Compound	Space group	Functional	Average volume per atom [Å³/atom]
Au<sub>6</sub>CdBi	Pmm2, orthorhombic	PBEsol	18.7